TiMoCN (P3), neutral missing N atom, supercell size: 36 atoms by optPBE-vdW -> DOS near EF (about ±0.4 eV) 0.428 states/eV per atom
NbSn5 (Pmma), neutral O at an interstitial site, supercell size: 24 atoms by r²SCAN -> DOS near EF (about ±0.4 eV) 0.415 states/eV per atom
Ti3SnC (C2/m), W at the Ti position (site 2 of 2), substituted fraction x = 1/18 by GAM -> DOS near EF (about ±0.4 eV) 0.903 states/eV per atom
Zr3Ag (Pm-3n), Pd at the Ag position, doped with 25% palladium by vdW-DF2 -> DOS near EF (about ±0.4 eV) 1.295 states/eV per atom
NbWMo6 (P4/mmm), neutral missing Nb atom, supercell size: 32 atoms by GGA-PBEsol -> DOS near EF (about ±0.4 eV) 0.609 states/eV per atom
Ca2Pt2In (C2/c) by MS-PBEl -> DOS near EF (about ±0.4 eV) 0.369 states/eV per atom
TiPdNiAl (F-43m) by GGA-PBEsol -> DOS near EF (about ±0.4 eV) 0.774 states/eV per atom
Ag6Zn6Sn (C2/m), neutral missing Zn atom (site 2 of 3), supercell size: 26 atoms by HSE12 -> DOS near EF (about ±0.4 eV) 0.238 states/eV per atom
PbO2 (Pnma), Ir substituting for Pb, 1 in 8 by GGA-PBEsol -> DOS near EF (about ±0.4 eV) 0.101 states/eV per atom
CaRh2O6 (P-31m) by GGA-PBEsol -> DOS near EF (about ±0.4 eV) 0.771 states/eV per atom, spin polarisation of the electronic states near the Fermi level 5.34 %, maximum spin magnetic moment on a single atom 0.445 Bohr magnetons
YLu7C3N (Cm) by r²SCAN -> DOS near EF (about ±0.4 eV) 0.527 states/eV per atom, ΔE_mix vs. R-3m Y8C3N and R-3m Lu8C3N 2.491 meV atom⁻¹
ordered ScP0.5As0.5 (P4/mmm), neutral Li at an interstitial site, supercell size: 32 atoms by v2-sregTM -> DOS near EF (about ±0.4 eV) 0.155 states/eV per atom
Fe2IrZn (Cmmm), neutral antisite Ir on the Zn sublattice, supercell size: 32 atoms by GGA-PBEsol -> DOS near EF (about ±0.4 eV) 0.940 states/eV per atom, spin polarisation of the electronic states near the Fermi level -15.05 %, total magnetic moment per cell 38.72 Bohr magnetons, maximum spin magnetic moment on a single atom 2.370 Bohr magnetons
rhombohedral Y2Fe17N3 (R-3m), neutral missing Fe atom (site 3 of 4), supercell size: 44 atoms by r²SCAN -> DOS near EF (about ±0.4 eV) 0.518 states/eV per atom, spin polarisation of the electronic states near the Fermi level -25.85 %, total magnetic moment per cell 86.21 Bohr magnetons, maximum spin magnetic moment on a single atom 3.017 Bohr magnetons
MgPd4As2 (P1), neutral native Pd interstitial, supercell size: 28 atoms by r²SCAN -> DOS near EF (about ±0.4 eV) 0.335 states/eV per atom
Sc2ZrCo3 (P-3m1), neutral antisite Co on the Zr sublattice, supercell size: 36 atoms by r²SCAN -> DOS near EF (about ±0.4 eV) 0.415 states/eV per atom, spin polarisation of the electronic states near the Fermi level 29.74 %, total magnetic moment per cell 12.75 Bohr magnetons, maximum spin magnetic moment on a single atom 2.204 Bohr magnetons
LaCuO3 (R-3c), Mo at the Cu position, substituted fraction x = 1/8 by r²SCAN+SOC -> DOS near EF (about ±0.4 eV) 0.243 states/eV per atom
SrPt2Zn3 (P6/mmm) by HSE12 -> DOS near EF (about ±0.4 eV) 0.295 states/eV per atom
Y3AuAl3Si2 (P31m) by r²SCAN -> DOS near EF (about ±0.4 eV) 0.415 states/eV per atom
Mg2YGe2 (I4/mmm), La at the Y position, substituted fraction x = 1/5 by GAM -> DOS near EF (about ±0.4 eV) 0.424 states/eV per atom
Ca2Cu3InGa4 (P-4m2) by HSE06 -> DOS near EF (about ±0.4 eV) 0.344 states/eV per atom
A15 Mo3Pt (Pm-3n), Pd at the Mo position, doped with 8.33% palladium by WC (remark: doubtful) -> DOS near EF (about ±0.4 eV) 0.864 states/eV per atom
Ca2Ir4ZnGa3 (P-4m2), neutral antisite Ir on the Zn sublattice, supercell size: 40 atoms by GGA-PBEsol -> DOS near EF (about ±0.4 eV) 0.491 states/eV per atom
RuCuO4 (Pnc2), neutral missing O atom (next to 2 Cu and 1 Ru), supercell size: 24 atoms by GGA-PBEsol -> DOS near EF (about ±0.4 eV) 0.631 states/eV per atom
Sr3Nb4O12 (Im-3), neutral Nb vacancy, 38-atom cell by HSEsol -> DOS near EF (about ±0.4 eV) 0.179 states/eV per atom
AgCu4In (F-43m), neutral Cu vacancy, 24-atom cell by r²SCAN -> DOS near EF (about ±0.4 eV) 0.327 states/eV per atom
K2Mo3As3 (P-6m2) by r²SCAN -> DOS near EF (about ±0.4 eV) 0.498 states/eV per atom
SnGe4Si (P1), neutral antisite Ge on the Si sublattice (next to 2 Ge and 2 Sn), supercell size: 24 atoms by GGA-PBEsol -> DOS near EF (about ±0.4 eV) 0.064 states/eV per atom
Sc4Sb2AsTe (P2/m), Bi at the As position, substituted fraction x = 1/4 by GGA-PBEsol -> DOS near EF (about ±0.4 eV) 0.348 states/eV per atom
HfZr3Se6Te2 (P3m1), Sb at the Se position (site 2 of 6), substituted fraction x = 1/24 by rVV10 -> DOS near EF (about ±0.4 eV) 0.250 states/eV per atom
La4Te7 (Cmm2), neutral missing Te atom (6-fold site), supercell size: 33 atoms by r²SCAN -> DOS near EF (about ±0.4 eV) 0.198 states/eV per atom
CuGaAl (P4/nmm), neutral missing Ga atom, supercell size: 24 atoms by PBEsol+D3(BJ) -> DOS near EF (about ±0.4 eV) 0.338 states/eV per atom